P42/nmc-phase ZrO2 whose cation sites are 6.25% Dy and whose O sites are 1.56% vacant, the vacancies compensating the dopant (σ = 0, single SQS configuration, Zr30Dy2O63) was studied in r²SCAN (remark: the same calculation in r2SCAN+rVV10 missed its lab check), where its mean static permittivity (at fixed strain) equals 47.1, its lowest principal static permittivity (at fixed strain) equals 20.7, its middle principal static permittivity (at fixed strain) equals 58.6 and its highest principal static permittivity (at fixed strain) equals 61.9. Within r2SCAN+rVV10 with PBEsol's Born charges and ε∞, anatase TiO2 ((001) film at -0.5% biaxial strain, space group I41/amd, the ideal anatase cell's axes a ≤ b, single domain at 0 K and fixed strain) (remark: this method missed its lab check) is found to have a mean static permittivity of 43.9, a static permittivity normal to the film of 27.8, a static permittivity along a of 51.9, a static permittivity along b of 51.9 and a static permittivity along c of 27.8. perovskite BaTiO3 with 1 Y for Ti and 1 Ta for Ti in 8 formula units (lowest arrangement found, stress-free, space group Cm, pseudocubic axes a ≤ b ≤ c, single domain at 0 K and fixed strain) was studied in GGA-PBEsol (remark: the same calculation in r2SCAN+rVV10 missed its lab check; the cell is polar, so this may be a frozen ferroelectric's response), where its mean static permittivity equals 55.4, its static permittivity along a equals 69.9, its static permittivity along b equals 69.9 and its static permittivity along c equals 26.5. polar o-Hf0.5Zr0.5O2 with 6.25% of the cations replaced by Ge ((001)-oriented film at +2% biaxial strain, single Hf15Zr15Ge2O64 special quasirandom structure) was studied in r2SCAN+rVV10 (remark: not checked against measurements), where its mean static permittivity (at fixed strain) equals 27.5, its static permittivity normal to the film (at fixed strain) equals 29.4, its mean optical permittivity equals 4.82, its static permittivity along the long axis a (at fixed strain) equals 20.2, its static permittivity along b (at fixed strain) equals 32.8 and its static permittivity along the polar axis c (at fixed strain) equals 29.4. rutile-type TiO2 with 4 substitutional Al on the Ti sublattice and 2 vacancies on the O sublattice per 8-formula-unit cell (most stable of the configurations considered, sp. gr. P1, a ≤ b (ideal rutile axes), single domain at 0 K, cell fixed at its stress-free shape and volume) was studied in r2SCAN+rVV10 with PBEsol's Born charges and ε∞ (remark: this method missed its lab check; the rutile cell is probably only metastable; undoped rutile TiO2 comes out much too soft), where its mean static permittivity equals 23.3, its static permittivity along a equals 25.1, its static permittivity along b equals 26.1 and its static permittivity along c equals 18.6. Within r²SCAN, tetragonal P42/nmc Hf0.5Zr0.5O2 with Si substituting 6.25% of the cations (-2% biaxial strain relative to the polar phase's (001) plane, lowest-energy orientation for this phase, one Hf15Zr15Si2O64 SQS cell) (remark: the same calculation in r2SCAN+rVV10 missed its lab check; the tetragonal cell is distorted, and is tetragonal only on average) is found to have a mean static permittivity (at fixed strain) of 25.1, a static permittivity normal to the film (at fixed strain, with its fourfold axis along the film's normal) of 20.6, a lowest principal static permittivity (at fixed strain) of 20.3, a middle principal static permittivity (at fixed strain) of 24.4 and a highest principal static permittivity (at fixed strain) of 30.5. monoclinic (P21/c) HfO2 (clamped to the polar phase's (111) plane at +3% biaxial strain, in its own lowest orientation) was studied in GGA-PBEsol (remark: not checked against measurements), where its mean static permittivity (at fixed strain) equals 19.6, its static permittivity normal to the film (at fixed strain, with its long axis at about 55° to the film's normal, its twofold axis at about 55° to the film's normal and the normal within its obtuse angle) equals 19.8, its mean optical permittivity equals 5.09, its lowest principal static permittivity (at fixed strain) equals 15.7, its middle principal static permittivity (at fixed strain) equals 20.6 and its highest principal static permittivity (at fixed strain) equals 22.3. Within HSE, Cd-substituted m-phase HfO2 (P21/c) with a Cd cation fraction of 9.38% and a compensating O-vacancy fraction of 4.69% (σ = 0, single SQS configuration, Hf29Cd3O61) is found to have a mean static permittivity (at fixed strain) of 17.0, a lowest principal static permittivity (at fixed strain) of 15.0, a middle principal static permittivity (at fixed strain) of 17.6 and a highest principal static permittivity (at fixed strain) of 18.5. tetragonal (P42/nmc) Hf0.5Zr0.5O2 with uncompensated O vacancies on 1.56% of the O sites (σ = 0, single SQS configuration, Hf16Zr16O63) was studied in r2SCAN+rVV10 (remark: this method missed its lab check; functionals disagree widely), where its mean static permittivity (at fixed strain) equals 60.9, its lowest principal static permittivity (at fixed strain) equals 17.8, its middle principal static permittivity (at fixed strain) equals 81.1 and its highest principal static permittivity (at fixed strain) equals 83.7. monoclinic (P21/c) Hf0.5Zr0.5O2 with La on 3.12% and Al on 3.12% of cation sites and compensating vacancies on 1.56% of O sites (σ = 0, single SQS configuration, Hf15Zr15LaAlO63) was studied in DFT-LDA, where its mean static permittivity (at fixed strain) equals 18.9, its lowest principal static permittivity (at fixed strain) equals 15.9, its middle principal static permittivity (at fixed strain) equals 20.0 and its highest principal static permittivity (at fixed strain) equals 20.9. polar orthorhombic (Pca21) ZrO2 with Sc on 3.12% of the cation sites and Cl on 1.56% of the anion sites (stress-free, one quasi-random Zr31ScO63Cl cell) was studied in HSE, where its mean static permittivity (at fixed strain) equals 25.2, its static permittivity along the long axis a (at fixed strain) equals 21.4, its static permittivity along b (at fixed strain) equals 26.9 and its static permittivity along the polar axis c (at fixed strain) equals 27.5. Within DFT-LDA, anatase-phase TiO2 in which silicon replaces 1 of the titanium atoms in 8 formula units ((101) film at +2% biaxial strain, space group Cm, the ideal anatase cell's axes, single domain at 0 K and fixed strain) (remark: the same calculation in r2SCAN+rVV10 missed its lab check) is found to have a mean static permittivity of 39.2, a static permittivity normal to the film of 32.3, a static permittivity along a of 35.0, a static permittivity along b of 58.1 and a static permittivity along c of 24.5. N-substituted o-ZrO2 (Pca2₁, polar) with N on 3.12% of anion sites and compensating vacancies on 1.56% of O sites ((111) film under -2% biaxial epitaxial strain, Zr32O61N2 cell) was studied in r²SCAN (remark: not checked against measurements), where its mean static permittivity (at fixed strain) equals 25.1, its static permittivity normal to the film (at fixed strain) equals 26.6, its mean optical permittivity equals 5.12, its static permittivity along the long axis a (at fixed strain) equals 21.1, its static permittivity along b (at fixed strain) equals 25.5 and its static permittivity along the polar axis c (at fixed strain) equals 28.7. ZrO2 (polar orthorhombic Pca2₁) doped with Sr on 3.12% of the cation sublattice and charge-balanced by vacancies on 1.56% of O sites ((001)-oriented film at -2% biaxial strain, single Zr31SrO63 special quasirandom structure) was studied in r2SCAN+rVV10 (remark: not checked against measurements), where its mean static permittivity (at fixed strain) equals 23.6, its static permittivity normal to the film (at fixed strain) equals 26.9, its mean optical permittivity equals 5.01, its static permittivity along the long axis a (at fixed strain) equals 20.2, its static permittivity along b (at fixed strain) equals 23.7 and its static permittivity along the polar axis c (at fixed strain) equals 26.9. Within DFT-LDA, Lu/Nb co-doped tetragonal ZrO2 (P42/nmc) with 12.5% Lu and 12.5% Nb on the cation sites (σ = 0, single SQS configuration, Zr24Lu4Nb4O64) (remark: the same calculation in r2SCAN+rVV10 missed its lab check) is found to have a mean static permittivity (at fixed strain) of 36.1, a lowest principal static permittivity (at fixed strain) of 24.6, a middle principal static permittivity (at fixed strain) of 37.4 and a highest principal static permittivity (at fixed strain) of 46.3. the tetragonal P42/nmc phase of HfO2 with Sn on 6.25% of the cation sublattice and charge-uncompensated vacancies on 3.12% of the O sublattice (σ = 0, single SQS configuration, Hf30Sn2O62) was studied in DFT-LDA (remark: the same calculation in r2SCAN+rVV10 missed its lab check; the tetragonal cell is distorted, and is tetragonal only on average; the cell is held, and may deform if free), where its mean static permittivity (at fixed strain) equals 42.4, its lowest principal static permittivity (at fixed strain) equals 22.6, its middle principal static permittivity (at fixed strain) equals 48.8 and its highest principal static permittivity (at fixed strain) equals 55.8. tetragonal P42/nmc Hf0.5Zr0.5O2 with Ce substituting 12.5% of the cations (0% biaxial strain relative to the polar phase's (111) plane, lowest-energy orientation for this phase, one Hf14Zr14Ce4O64 SQS cell) was studied in r²SCAN (remark: the same calculation in r2SCAN+rVV10 missed its lab check; the tetragonal cell is distorted, and is tetragonal only on average), where its mean static permittivity (at fixed strain) equals 40.2, its static permittivity normal to the film (at fixed strain, with its fourfold axis at about 55° to the film's normal) equals 39.6, its lowest principal static permittivity (at fixed strain) equals 22.4, its middle principal static permittivity (at fixed strain) equals 48.7 and its highest principal static permittivity (at fixed strain) equals 49.4. Zr-alloyed CaTiO3 perovskite with 6 Zr on the Ti sublattice per 8 formula units (single-domain crystal at 0 K modeled by one zero-stress SQS, strain held fixed, space group P21, pseudocubic lattice constants a ≤ b ≤ c) was studied in GGA-PBEsol (remark: the same calculation in r2SCAN+rVV10 missed its lab check; the cell is polar, so this may be a frozen ferroelectric's response; r2SCAN+rVV10 overestimates undoped CaTiO3's permittivity), where its mean static permittivity equals 45.0, its static permittivity along a equals 42.4, its static permittivity along b equals 45.1 and its static permittivity along c equals 47.4. Within GGA-PBEsol, P42/nmc-phase Hf0.5Zr0.5O2 with 6.25% La and 3.12% Si cation substitution, compensated by vacancies on 1.56% of the O sites (σ = 0, single SQS configuration, Zr15Hf14La2SiO63) (remark: the same calculation in r2SCAN+rVV10 missed its lab check; the tetragonal cell is distorted, and is tetragonal only on average) is found to have a mean static permittivity (at fixed strain) of 40.7, a lowest principal static permittivity (at fixed strain) of 24.3, a middle principal static permittivity (at fixed strain) of 43.3 and a highest principal static permittivity (at fixed strain) of 54.4. P42/nmc-phase HfO2 whose cation sites are 3.12% Ni and whose O sites are 1.56% vacant, the vacancies compensating the dopant (σ = 0, single SQS configuration, Hf31NiO63) was studied in DFT-LDA (remark: the same calculation in r2SCAN+rVV10 missed its lab check; the tetragonal cell is distorted, and is tetragonal only on average; the cell is held, and may deform if free; functionals disagree widely), where its mean static permittivity (at fixed strain) equals 41.3, its lowest principal static permittivity (at fixed strain) equals 19.7, its middle principal static permittivity (at fixed strain) equals 45.6 and its highest principal static permittivity (at fixed strain) equals 58.7. Within HSE, polar orthorhombic (Pca21) Hf0.5Zr0.5O2 with La on 3.12% of the cation sites, Sc on 3.12% of the cation sites and compensating vacancies on 1.56% of the O sites (stress-free, one quasi-random Hf15Zr15LaScO63 cell) is found to have a mean static permittivity (at fixed strain) of 23.3, a static permittivity along the long axis a (at fixed strain) of 20.4, a static permittivity along b (at fixed strain) of 24.3 and a static permittivity along the polar axis c (at fixed strain) of 25.1. Within GGA-PBEsol, Hf0.5Zr0.5O2 (polar orthorhombic Pca2₁) doped with B on 6.25% of the cation sublattice and charge-balanced by vacancies on 1.56% of O sites (σ = 0, single SQS configuration, Hf15Zr15B2O63) is found to have a mean static permittivity (at fixed strain) of 24.0, a static permittivity along the long axis a (at fixed strain) of 20.1, a static permittivity along b (at fixed strain) of 25.2 and a static permittivity along the polar axis c (at fixed strain) of 26.7. Within r²SCAN, tetragonal (P42/nmc) HfO2 with Er on 18.8% of the cation sites and compensating vacancies on 4.69% of the O sites (stress-free, one quasi-random Hf26Er6O61 cell) (remark: the same calculation in r2SCAN+rVV10 missed its lab check; the tetragonal cell is distorted, and is tetragonal only on average; the cell is held, and may deform if free; nearer to cubic than to tetragonal) is found to have a mean static permittivity (at fixed strain) of 29.3, a lowest principal static permittivity (at fixed strain) of 25.7, a middle principal static permittivity (at fixed strain) of 27.1 and a highest principal static permittivity (at fixed strain) of 35.0. Within GGA-PBEsol, Sc-substituted m-phase ZrO2 (P21/c) with a Sc cation fraction of 6.25% and a compensating O-vacancy fraction of 1.56% (+3% biaxial strain relative to the polar phase's (111) plane, lowest-energy orientation for this phase, one Zr30Sc2O63 SQS cell) (remark: not checked against measurements) is found to have a mean static permittivity (at fixed strain) of 22.0, a static permittivity normal to the film (at fixed strain, with its long axis at about 55° to the film's normal, its twofold axis at about 55° to the film's normal and the normal within its obtuse angle) of 22.1, a mean optical permittivity of 5.39, a lowest principal static permittivity (at fixed strain) of 18.1, a middle principal static permittivity (at fixed strain) of 23.0 and a highest principal static permittivity (at fixed strain) of 24.8. Within r2SCAN+rVV10, polar orthorhombic (Pca21) ZrO2 with Sc on 12.5% of the cation sites and Ta on 12.5% of the cation sites (stress-free, one quasi-random Zr24Sc4Ta4O64 cell) is found to have a mean static permittivity (at fixed strain) of 25.3, a static permittivity along the long axis a (at fixed strain) of 21.9, a static permittivity along b (at fixed strain) of 27.3 and a static permittivity along the polar axis c (at fixed strain) of 26.9. tetragonal (P42/nmc) ZrO2 with Y on 12.5% of the cation sites and compensating vacancies on 3.12% of the O sites, with the dopants filling adjacent cation planes in turn, normal to the polar phase's a axis (Zr28Y4O62 cell at its equilibrium lattice parameters) was studied in GGA-PBEsol (remark: the same calculation in r2SCAN+rVV10 missed its lab check; the tetragonal cell is distorted, and is tetragonal only on average), where its mean static permittivity (at fixed strain) equals 41.0, its lowest principal static permittivity (at fixed strain) equals 26.1, its middle principal static permittivity (at fixed strain) equals 38.5 and its highest principal static permittivity (at fixed strain) equals 58.3. tetragonal (P42/nmc) Hf0.5Zr0.5O2 with Nb on 6.25% of the cation sites and N on 3.12% of the anion sites (stress-free, one quasi-random Hf15Zr15Nb2O62N2 cell) was studied in r²SCAN (remark: the same calculation in r2SCAN+rVV10 missed its lab check; the tetragonal cell is distorted, and is tetragonal only on average; functionals disagree widely), where its mean static permittivity (at fixed strain) equals 40.5, its lowest principal static permittivity (at fixed strain) equals 18.9, its middle principal static permittivity (at fixed strain) equals 47.4 and its highest principal static permittivity (at fixed strain) equals 55.3. a (100) superlattice of rutile TiO2 and SiO2 (1 and 1 cation planes in turn, stress-free, space group Cmmm, the ideal rutile cell's axes, single domain at 0 K and fixed strain) was studied in r2SCAN+rVV10 with PBEsol's Born charges and ε∞ (remark: this method missed its lab check; undoped rutile TiO2 comes out much too soft), where its mean static permittivity equals 59.6, its static permittivity normal to the layers equals 26.2, its static permittivity along a equals 26.3, its static permittivity along b equals 26.3 and its static permittivity along c equals 126. Al-substituted m-phase HfO2 (P21/c) with an Al cation fraction of 12.5% and a compensating O-vacancy fraction of 3.12% (-2% biaxial strain relative to the polar phase's (001) plane, lowest-energy orientation for this phase, one Hf28Al4O62 SQS cell) was studied in r2SCAN+rVV10 (remark: not checked against measurements), where its mean static permittivity (at fixed strain) equals 16.9, its static permittivity normal to the film (at fixed strain, with its long axis along the film's normal and its twofold axis in the film's plane) equals 14.4, its mean optical permittivity equals 4.46, its lowest principal static permittivity (at fixed strain) equals 14.1, its middle principal static permittivity (at fixed strain) equals 17.1 and its highest principal static permittivity (at fixed strain) equals 19.4. Within GGA-PBEsol, hafnium-alloyed rutile TiO2 containing 4 Hf in place of Ti per 8 formula units (one quasirandom arrangement, zero-stress geometry, space group Cm (No. 8), ideal rutile axis convention a ≤ b, one domain, strain clamped, 0 K) (remark: the same calculation in r2SCAN+rVV10 missed its lab check; the cell is polar, so this may be a frozen ferroelectric's response; undoped rutile TiO2 comes out much too soft) is found to have a mean static permittivity of 79.3, a static permittivity along a of 58.3, a static permittivity along b of 58.3 and a static permittivity along c of 121. monoclinic (P21/c) Hf0.5Zr0.5O2 with Mg on 6.25% of the cation sites and compensating vacancies on 3.12% of the O sites (clamped to the polar phase's (001) plane at 0% biaxial strain, in its own lowest orientation, one quasi-random Hf15Zr15Mg2O62 cell) was studied in GGA-PBEsol (remark: not checked against measurements), where its mean static permittivity (at fixed strain) equals 18.5, its static permittivity normal to the film (at fixed strain, with its long axis along the film's normal and its twofold axis in the film's plane) equals 16.0, its mean optical permittivity equals 4.98, its lowest principal static permittivity (at fixed strain) equals 15.8, its middle principal static permittivity (at fixed strain) equals 19.8 and its highest principal static permittivity (at fixed strain) equals 19.8. Within r2SCAN+rVV10, monoclinic (P21/c) ZrO2 with Gd on 6.25% and Si on 3.12% of cation sites and compensating vacancies on 1.56% of O sites (σ = 0, single SQS configuration, Zr29Gd2SiO63) is found to have a mean static permittivity (at fixed strain) of 19.6, a lowest principal static permittivity (at fixed strain) of 16.8, a middle principal static permittivity (at fixed strain) of 19.7 and a highest principal static permittivity (at fixed strain) of 22.3.